Calculated properties

[r²SCAN] diamond (carbon), La_C center, neutral charge state with 1 unpaired electron (remark: rough, as its electronic state depends on the k-points): dNN(La–C) = 1.97 Å, La–C distance (2nd to 4th nearest C atoms) = 2.06 Å